Computed values

crystal  symmetry  system  theory  remark  mean electron mass [m_e]
SnTiHf2S8  Cm  isolated sheet, 1 layer  PBE+D3(BJ)  -  0.36
SnGeBi4Te8  Cm  -  PBEsol+D3(BJ)  doubtful: the gap is so narrow that the bands may be inverted  0.09
HfSSe  Cm  -  r2SCAN  doubtful  0.52
CuCs3O  P63/mmc  -  r2SCAN  -  0.64